Simulation summary

| Formula | Space group | System | Functional | Result |
|---|---|---|---|---|
| InGaPSb | P3m1 | +2.4% biaxial strain in the (0001) plane, other dimensions held | GGA-PBEsol | strain energy 12.85 meV/atom; average in-plane normal stress (+ tensile, − compressive) 3.092 GPa |
| La2ScAlO6 | P4/mmm | at 1.5 GPa | optB86b-vdW | hole effective mass (harmonic mean over directions) 0.756 m₀ |